Simulation summary

Compound  Symmetry  Method  Remark  Total magnetic moment per atom [μB per atom]
CsTl4ClF4  P-1  r2SCAN+rVV10  -  0.0
diboron trioxide (B$_{2}$O$_{3}$)  P$\bar{4}$n2  HSE06  -  0.0
Li$_{3}$WO$_{3}$F$_{3}$  Cm  r2SCAN+rVV10  -  0.0
Dy4Te3S4  C2/m  r2SCAN  4f moments left out  0.0
intermetallic Fe$_{4}$NiAl$_{8}$  I$\bar{4}$2m  r2SCAN  -  0.0
Ra2SrMoO6  C2/m  r2SCAN  -  0.0
barium sulphate (BaSO$_{4}$)  I4$_{1}$/amd  r2SCAN  -  0.0
RbNaS  P63/mmc  r2SCAN+rVV10  -  0.0
pyrochlore Hg$_{2}$Ni$_{2}$OF$_{6}$  -  r2SCAN+U+rVV10  -  0.0
LiTaN2  R-3m  PBE  -  0.0
aluminum zirconium sulfide AlZr$_{3}$S$_{6}$  P321  r2SCAN+rVV10  -  0.0
lanthanum protactinium sulfide LaPaS$_{4}$  R$\bar{3}$m  r2SCAN  -  0.0
BP2  Cmc21  r2SCAN+rVV10  -  0.0
barium ruthenium osmium oxide BaRuOsO$_{6}$  P312  r2SCAN  -  0.0
AgCa2YSe4  I4/mmm  r2SCAN+rVV10  -  0.0
rubidium lutetium fluoride RbLuF$_{4}$  R$\bar{3}$m  PBEsol  -  0.0
barium cobalt oxide BaCo$_{2}$O$_{4}$  P2$_{1}$/m  HSE06  -  0.0
lutetium iridium silicide Lu$_{4}$Ir$_{7}$Si$_{6}$  Im$\bar{3}$m  r2SCAN  -  0.0
WTeSe  R3m  r2SCAN+D4  -  0.0
Mg2In5Bi  P4/mmm  PBE  -  0.0
pyrochlore lutetium digermanate  -  r2SCAN  -  0.0
Sm3CSb  Pm-3m  r2SCAN  4f moments left out  0.0
cerium cobalt boride Ce$_{2}$Co$_{5}$B$_{2}$  R$\bar{3}$m  r2SCAN  -  0.1
intermetallic Mn$_{2}$Ni$_{4}$InSn  R$\bar{3}$m  PBE  -  1.0
radium magnesium fluoride Ra$_{2}$MgF$_{6}$  I4/mmm  r2SCAN0  -  0.0
tin hexaselenohypodiphosphate (Sn$_{2}$P$_{2}$Se$_{6}$)  P2$_{1}$/c  r2SCAN  -  0.0
NiMnO$_{2}$(OH)$_{2}$  P$\bar{3}$m1  r2SCAN+rVV10  the magnetic order is undecided  0.0
AgMnF5  C2/c  r2SCAN  -  0.4
double perovskite Ba$_{2}$MgMoO$_{6}$  -  r2SCAN  -  0.0
Ba$_{2}$TaO$_{3}$N  I4mm  r2SCAN+rVV10  -  0.0
intermetallic Li$_{5}$Mg$_{3}$Pt$_{8}$  Pm$\bar{3}$m  r2SCAN  -  0.0
K6LaSb3  Cmc21  r2SCAN+rVV10  -  0.0